Simulation summary

Calculations on an In atom (with a share of the trapped electrons; neighbours O at 2.17, 2.25, 2.26, 2.26 and 2.63 Å; nearest metal Ga at 2.62 Å; 1.76 Å from the defect) at an O vacancy (charge 0; the missing O was bonded to 2 In and 1 Ga; nearest metals Ga at 1.5 Å, In at 1.8 Å, In at 2.4 Å, Zn at 3.2 Å and Zn at 3.2 Å) in a-InGaZnO$_{4}$ (cooling rate 3 K/ps) with r2SCAN ΔSCF (remark: not checked against measurements; a learned potential made the glass) yield an In 3d binding energy relative to the average for indium in the defect-free film of -0.02 eV.